First-principles data

LaPd2Ga3 (10-11) (space group P6/mmm, hexagonal), top layer half a plane of Ga, then Pd | r2SCAN | outer atoms move out from slab middle (Ga) -0.20 Å
Ba4MgSi2N6 (space group Fddd, orthorhombic), K replacing Ba, site 16g at 0.12 0.12 0.47 | r2SCAN with HSE06 band edges (remark: further charges may be stable) | zero phonon line (electron capture at charge 0) 2.10 eV | relaxation energy (electron capture at charge 0) 0.58 eV | mean phonon energy (electron capture at charge 0) 66 meV | lower bound on the Huang Rhys factor (electron capture at charge 0) 8.7 | classical barrier to nonradiative capture (electron capture at charge 0) 1.00 eV | emission peak if radiative (electron capture at charge 0) 1.52 eV